DFT results

CsCuScTe$_{3}$ (Cmcm); r²SCAN, for the best-conducting or the mean polarisation (remark: above a zero of ε1 at 1.45 eV that is too damped to count); lowest plasmon energy (best-conducting or mean polarization) 11.27 eV
Al$_{15}$Si$_{3}$P$_{11}$ (Pmm2); r²SCAN, for the best-conducting or the mean polarisation; lowest plasmon energy (best-conducting or mean polarization) 0.89 eV